DFT results

compound & case & functional & remark & segregation energy from its most stable site in bulk Cu (negative if bound) (most stable site) [eV] \\
\hline
Zn-decorated Σ19 (331)[1$\bar{1}$0] symmetric tilt GB in face-centred cubic Cu & number of solute atoms per unit GB area = 0.9 nm⁻² & GGA-PBEsol & the same calculation in r2SCAN missed its lab check & -0.08 \\